DFT results

formula & symmetry & system & theory & result \\
\hline
NiBi2 & Pa-3 & As dopant on a Bi site, 1 in 16 & r²SCAN & substitution energy -0.15 eV \\
HfMoCN & P31m & - & r²SCAN & a 5.292 Å; cell length c 5.900 Å \\
BaBiS2F (100) & P4/nmm & 8.4 Å film & HSE06 & ionization potential 5.58 eV \\
Hf4GaSnN2 & P-6m2 & - & r²SCAN & a 3.225 Å; cell length c 14.20 Å \\
Sc3NiAu2 (10-10) & P-3m1 & 8.0 Å film & HSEsol & electron work function 3.47 eV \\
Ca2YZn3 & - & film with its surfaces parallel to the (110) planes, about 8 Å thick, with Mg for the outermost Ca & rev-vdW-DF2 & electron work function 3.84 eV \\
NbMoAg2Al4 & Pmm2 & neutral Mo antisite on the Al site (site 4 of 4), 32-atom cell, from the pure elements & r²SCAN & formation energy 0.41 eV \\
Sn3Sb4 & P-43m & neutral Sn interstitial, 28-atom cell & GGA-PBEsol & computed HOMO-LUMO gap 0.000 eV \\